According to r²SCAN, Ho<sub>4</sub>Si<sub>3</sub>B<sub>8</sub> in P4/mbm (element: Si) has a γ (most stable face and termination) of 0.97 J/m2.

At the r²SCAN level, K2Ta3Se6 in P-62m shows a γ (most stable face and termination) of 0.27 J/m2 and a work function ϕ of the energetically favoured termination of the easiest-to-form crystal face of 2.19 eV.

At the r²SCAN level, BaLaTh<sub>2</sub>Sb<sub>3</sub>Te in P4/mmm shows a γ (most stable face and termination) of 0.33 J/m2 and a work function ϕ of the energetically favoured termination of the easiest-to-form crystal face of 1.84 eV.

At the r²SCAN level, Cs<sub>2</sub>Na<sub>10</sub>Pt<sub>13</sub>Cu<sub>6</sub>Au<sub>4</sub> in C2/m shows a γ (most stable face and termination) of 0.02 J/m2 and a work function ϕ of the energetically favoured termination of the easiest-to-form crystal face of 1.40 eV.

According to r²SCAN, Y<sub>4</sub>AlN<sub>3</sub> in P6<sub>3</sub>/mmc has a γ (most stable face and termination) of 1.64 J/m2 and a work function ϕ of the energetically favoured termination of the easiest-to-form crystal face of 4.28 eV.

According to r²SCAN, LaTa2Ru3 in P6/mmm has a γ (most stable face and termination) of 0.88 J/m2 and a work function ϕ of the energetically favoured termination of the easiest-to-form crystal face of 2.52 eV.

According to r²SCAN, Nb<sub>3</sub>IrB<sub>4</sub> in Pmmm (element: Ir) has a γ (most stable face and termination) of 2.82 J/m2, a work function ϕ of the energetically favoured termination of the easiest-to-form crystal face of 4.56 eV and an Ir fraction of the lowest-energy surface in top view of 38 %.

According to GGA-PBEsol, Ti4SiB7 in Pmmm (element: Si) has a γ (most stable face and termination) of 1.73 J/m2, a work function ϕ of the energetically favoured termination of the easiest-to-form crystal face of 4.71 eV and a Si fraction of the lowest-energy surface in top view of 91 %.